| Formula | Case | Functional | Remark | Binding energy Eb of the molybdenum 3d5/2 level with respect to the Fermi energy after calibration to one experimental line [eV] | Mo 3d5/2 binding energy shift relative to the substrate peak [eV] |
|---|---|---|---|---|---|
| adsorbate-free Mo(110) | surface Mo atom (bonded to 10 Mo, and to N and Sn of the adsorbate; 0.2 Å above the adsorbate-free surface's top heavy atom; one of 3 alike) beside reacted Sn(NMe2)4 (split into C4H12N2Sn (on Mo) and 2 × C2H6N (on Mo)), coverage 0.89 × 10¹⁴ cm⁻² | RPBE ΔSCF on r2SCAN+rVV10 geometries | its lab check passed, but had no case like this; other products may be lower | 227.77 | -0.13 |